formula, symmetry, case, functional, remark, surface energy per unit area [J/m^2]
CuInF4, C2/m, "(100) surface, 13.7 Å film", PBE+U+D3(BJ), doubtful, 1.0
theta-tantalum nitride(112̄0) surface, -, 7.3 Å thick film, DFT (PBEsol), -, 3.5
Al4GeO8, C2/m, "(001) surface, 7.6 Å film", SevenNet-0 (machine-learned potential), -, 1.2
CuPt-ordered InGaAs2, R3m, "(11-20) surface, 8.3 Å film", revTPSS, doubtful: it includes the strain energy of another functional's geometry, 0.5
PdSe₂ (palladium diselenide), Pa3̄, "(100)-oriented surface, 9.3 Å thick film", DFT (r2SCAN), doubtful: it includes the strain energy of another functional's geometry, 0.3
SnGeSiN₄(100) surface, P2₁/m, 14.2 Å thick film, r2SCAN+D3(BJ), -, 2.3
TiGeSi(110) surface, F222, 8.5 Å thick film, DFT (PBE), -, 1.8
ordered CdS₀.₈Se₀.₂(100) surface, Imm2, 8.3 Å thick film, DFT (PBE), doubtful: it includes the strain energy of another functional's geometry, 0.4
Y₂Sc₂Si₃(112̄0) surface, P6̄m2, 7.1 Å thick film, DFT (PBEsol), -, 1.2
delta-tungsten mononitride(112̄0) surface, P6̄m2, 8.6 Å thick film, DFT (PBEsol), doubtful: it includes the strain energy of another functional's geometry, 2.1
Sr₂HfSnO₆(100) surface, I4/m, 11.3 Å thick film, r2SCAN+D3(BJ), -, 1.6
Na₃Cu₂F₅(110) surface, I4/mmm, 7.1 Å thick film, PET-MAD-S 1.6 (machine-learned potential), -, 0.3